Calculated properties

We ran PET-MAD-S 1.6 (machine-learned potential) on SrPbF4 (R-3m) and found that its bulk modulus B is 74 GPa.
When InIr3V2 (P4/mmm, #123) is calculated with GGA-PBEsol, the bulk modulus B is 249 GPa.
We ran HSEsol on BaCaPb2Zn2 (P-3m1, #164) and found that its bulk modulus B is 40 GPa.
We ran vdW-DF-cx on Ca2F6Sr (P-31m, #162) and found that its bulk modulus B is 60 GPa.
We ran HSE on CdLaMgSc (F-43m, #216) and found that its bulk modulus B is 49 GPa.
We ran HSE on Ag2Cl6SnSr (R3, #146) and found that its bulk modulus B is 22 GPa.
We ran HISS on HfLaRh2 (P4/mmm, #123) and found that its bulk modulus B is 134 GPa.
We ran GGA-PBEsol on CrRh2 (Cmcm, #63) and found that its bulk modulus B is 296 GPa.
We ran GGA-PBEsol on CdSe4SiTl2 (I-42m, #121) and found that its bulk modulus B is 31 GPa.
We ran GGA-PBEsol on Al2SiSnSr (I4mm, #107) and found that its bulk modulus B is 48 GPa.
We ran GGA-PBEsol on Ca2H2BrI (P4mm) and found that its bulk modulus B is 20 GPa.
We ran PET-OMAD-S (machine-learned potential) on Hg4S3Se3Zn2 (P1, #1) and found that its bulk modulus B is 59 GPa.
We ran SevenNet-0 (machine-learned potential) on CsTcF6 (Fm-3m) and found that its bulk modulus B is 11 GPa.
We ran MACE-MPA-0 (machine-learned potential) on Br4CsIn3 (Cmmm, #65) and found that its bulk modulus B is 15 GPa.
When CuLaP (I41md, #109) is calculated with GGA-PBEsol, the bulk modulus B is 104 GPa.
We ran PET-OMAD-S (machine-learned potential) on Fe3SiTi2 (P-3m1, #164) and found that its bulk modulus B is 213 GPa.
When Al6As5N (P31m, #157) is calculated with GGA-PBEsol, the bulk modulus B is 84 GPa.
We ran MACE-MPA-0 (machine-learned potential) on GeLi2Se3 (Cc, #9) and found that its bulk modulus B is 25 GPa.
We ran GGA-PBEsol on Sc2CuAgSe4 (Cm) and found that its bulk modulus B is 57 GPa.
We ran MACE-MPA-0 (machine-learned potential) on AuPdSn4 (P4/mmm, #123) and found that its bulk modulus B is 71 GPa.
When yttrium orthovanadate (YVO4) (P4/nbm, #125) is calculated with GGA-PBEsol, the bulk modulus B is 152 GPa. When YVO4 (I41/amd) is measured, the bulk modulus is 138 GPa.
When Al2Lu6O (Fm-3m, #225) is calculated with SevenNet-0 (machine-learned potential), the bulk modulus B is 55 GPa.
When Bi2Pd (Fm-3m, #225) is calculated with GGA-PBEsol, the bulk modulus B is 87 GPa.
When Ir3Pd3Ge2Si (P-6) is calculated with PET-OMAD-S (machine-learned potential), the bulk modulus B is 209 GPa.